Computed values

Q: What does rev-vdW-DF2 give for the reaction cyclo[CCCHCHCHCH]* → CCHCHCHCHC* on Mo/Si-terminated tetragonal MoSi2(110)?
A: The length of the breaking C-C bond at the TS is 2.60 Å, the TS imaginary mode frequency with a frozen slab (absolute value) is 151 cm⁻¹, the q_Bader(ads) at the TS is -2.42 e and the ZPE(TS) − ZPE(reactant state) is -0.14 eV.

Q: What does rev-vdW-DF2 give for the reaction CH2C(C)C(C)CH2* → CH2C(C)CC* + CH2* on Al/Ru-terminated RuAl(110)?
A: The length of the breaking C-C bond at the TS is 2.06 Å, the TS imaginary mode frequency with a frozen slab (absolute value) is 454 cm⁻¹, the q_Bader(ads) at the TS is -1.98 e and the ZPE(TS) − ZPE(reactant state) is -0.10 eV.